Simulation summary

compound  symmetry  theory  result
MgPt3O6  Cmmm  r2SCAN  ρ_calc 10.46 g/cm3; energy above the convex hull of competing phases -42 meV/atom; cohesive energy (E_coh) 4.71 eV atom⁻¹
CsLiZnSe2  I-4m2  r2SCAN  ρ_calc 4.63 g/cm3; energy above the convex hull of competing phases -40 meV/atom
Ni3In4  C2/m  r2SCAN  ρ_calc 8.43 g/cm3; energy above the convex hull of competing phases 89 meV/atom; cohesive energy (E_coh) 3.50 eV atom⁻¹; Fermi-level density of states 0.48 per eV per atom
Li2NiMn3O8  R-3m  r2SCAN+U  ρ_calc 4.43 g/cm3; energy above the convex hull of competing phases 18 meV/atom
Zn5In2S8  P2  r2SCAN  ρ_calc 4.14 g/cm3; energy above the convex hull of competing phases 24 meV/atom; cohesive energy (E_coh) 3.27 eV atom⁻¹
Sc4Pt2In5  Pbam  r2SCAN  ρ_calc 8.15 g/cm3; energy above the convex hull of competing phases 35 meV/atom; cohesive energy (E_coh) 4.38 eV atom⁻¹; Fermi-level density of states 0.54 per eV per atom
Pa3Ni4Si4  Immm  r2SCAN  ρ_calc 9.63 g/cm3; energy above the convex hull of competing phases -12 meV/atom; cohesive energy (E_coh) 5.86 eV atom⁻¹; Fermi-level density of states 0.75 per eV per atom
La4GeSe3  I4/mmm  r2SCAN  ρ_calc 6.15 g/cm3; energy above the convex hull of competing phases -4 meV/atom; cohesive energy (E_coh) 5.42 eV atom⁻¹; Fermi-level density of states 0.40 per eV per atom
Hf3ZrN  P-1  r2SCAN  ρ_calc 11.38 g/cm3; cohesive energy (E_coh) 6.74 eV atom⁻¹; Fermi-level density of states 0.607 per eV per atom
Bi2OS2  P4/nmm  r2SCAN+rVV10  ρ_calc 7.62 g/cm3; energy above the convex hull of competing phases -6 meV/atom; cohesive energy (E_coh) 3.58 eV atom⁻¹
FeSi-type PdGa  -  r2SCAN  ρ_calc 9.89 g/cm3; energy above the convex hull of competing phases -75 meV/atom; cohesive energy (E_coh) 4.12 eV atom⁻¹; Fermi-level density of states 0.26 per eV per atom
In6MoO12  R-3  r2SCAN+rVV10  ρ_calc 7.00 g/cm3; energy above the convex hull of competing phases 11 meV/atom; cohesive energy (E_coh) 4.86 eV atom⁻¹